Calculated properties

Compound & Space group & Functional & Electron band mass [m₀] \\
\hline
HgAl$_{2}$Po$_{4}$ & I$\bar{4}$ & PBEsol+D3(BJ) & 0.04 \\
Sr$_{2}$LuSbO$_{6}$ & C2/m & GGA-PBEsol & 0.38 \\